With DFT-LDA, we obtain for the InSc₂N₃ (110) surface (space group I4/mmm, No. 139) (4.5 Å slab) an electron affinity of 3.18 eV.
With DFT-LDA, we obtain for the Al₂PAs (112̄0) surface (space group R3m, No. 160) (17.7 Å slab) an electron affinity of 4.73 eV.